Compound, System, Method, Remark, Result
Sc at the coincidence interface of Cu(111) with N-terminated TiN(111), "one solute atom per 0.66 nm², matched at 4:3 surface cells, rotated by 30°, TiN strained by -2.4% and -2.4%", DFT-r2SCAN, "not checked against measurements; an idealized interface, with no sites tried inside the TiN; the two sides sheared, so it depends on the coverage", free-surface segregation energy from a substitutional site in bulk Cu (negative if bound) (solute on the TiN fracture surface) -4.53 eV
As impurity at the Σ5 (310)[001] symmetric tilt grain boundary in face-centered cubic Cu, 0.81 nm² per solute atom, DFT-r2SCAN, not checked against measurements, free-surface segregation energy from a substitutional site in bulk Cu (negative if bound) (solute at its most stable site on either fracture surface) -1.86 eV
F at the CSL interface of Cu(111) with two graphene layers, "one solute atom per 0.66 nm², matched at 12:13 surface cells, rotated by 16.1°, graphene strained by -1.5% and -1.5%", r²SCAN+rVV10, "not checked against measurements; an idealized interface, with no sites tried inside the graphene", free-surface segregation energy from a substitutional site in bulk Cu (negative if bound) (solute on the Cu fracture surface) -2.49 eV
Ti at the coincidence boundary between Cu (111) and W (110), "one solute per 1.11 nm² of interface, lattice-matched at 10:8 surface cells with a 5.3° twist, mismatch strain of -0.3% and -2.3% taken up by W", DFT-r2SCAN, "not checked against measurements; an idealized interface, with no sites tried inside the W; the conductor would break within itself first", free-surface segregation energy from a substitutional site in bulk Cu (negative if bound) (solute on the W fracture surface) -0.31 eV